Simulation summary

[HSE06 ΔSCF on r²SCAN geometries] amorphous InGaZnO4, In atom (neighbours O at 2.09, 2.10, 2.11, 2.11 and 2.18 Å; nearest metal In at 3.05 Å; 2.42 Å from the defect) at an O vacancy (charge +2; the missing O was bonded to 2 In, 1 Ga and 1 Zn; nearest metals Ga at 2.2 Å, Zn at 2.4 Å, In at 2.4 Å, In at 3.0 Å and Zn at 3.4 Å) (remark: not checked against measurements; a learned potential made the glass; without the cell's charged background, about 0.2 eV higher per unit of positive charge): core-level In 3d binding-energy shift (relative to its element's mean in the defect-free film) = 0.13 eV